Calculated properties

GaCuSi2O6 (#146), biaxially strained by +1% in the (0001) plane by TASK → electron effective mass m* 0.41 mₑ
SiC2N4 (#224) by DD-PBE0 (remark: doubtful: the step to a band edge, which was taken from another method's bands, may not hold here) → calculated bandgap energy 7.20 eV